Simulation summary

compound, symmetry, system, functional, remark, electronic density of states near the Fermi level (within about 0.2 eV) [states/eV per atom]
PtNiAl₂, I4/mmm, "(100) surface plane, 10.4 Å thick layer", DFT (PBEsol), -, 0.408
NbMo, -, "(100)-oriented film, ~8 Å thick, outermost Mo replaced by W", DFT (PBE), doubtful, 1.124